Calculated properties

| formula | space group | case | theory | remark | result |
|---|---|---|---|---|---|
| RuAsO$_{4}$ | I4$_{1}$md | hydrogen-for-oxygen substitution (next to 2 As and 1 Ru), on 1 of 16 sublattice sites | OFR2 | - | mean density of states in a window of roughly ±0.4 eV centred on E$_{F}$ 0.389 states/eV per atom |
| Rh-Co-Al compound RhCoAl$_{2}$ | Fm$\bar{3}$m | neutral vacant rhodium site, supercell size: 32 atoms, reference: pure elements | DFT-LDA | doubtful: it includes the strain energy of another functional's geometry | E$_{form}$ 2.18 eV |
| ordered Hf$_{0.6}$Ti$_{0.4}$S$_{2}$ | - | chlorine-for-sulfur substitution (site 3 of 5) in a sheet, on 1 of 20 sublattice sites | DFT (PBEsol) | doubtful | total magnetic moment per cell 0.325 μB; maximum local spin moment 0.075 μB |
| ScYCTe | P6$_{3}$mc | - | GAM | - | calculated bandgap energy 0.00 eV |
| ordered Al$_{2}$Ge$_{0.5}$Si$_{0.5}$O$_{5}$ | Amm2 | neutral vacant aluminum site (site 1 of 2), 48 atoms per supercell | DFT (PBEsol) | doubtful | total magnetic moment per cell 1 μB |
| SnAl$_{3}$Ni$_{4}$RuLa$_{6}$ | P$\bar{6}$m2 | neutral ruthenium-on-nickel antisite (12-fold site), 30 atoms per supercell | rSCAN | doubtful: the average over energy may be far from the value at the Fermi level itself, and can even change the other way | mean density of states in a window of roughly ±0.4 eV centred on E$_{F}$ 0.847 states/eV per atom |
| ZnSr$_{2}$O$_{2}$I$_{2}$ | I4/mmm | 2D sheet, 1-layer | r2SCAN+D4 | - | electron affinity (EA) 3.29 eV |
| MgWN2 | P63/mmc | - | DFT (PBEsol) | - | directional harmonic mean hole mass ⟨1/m$_{h}$*⟩⁻¹ 0.366 mₑ |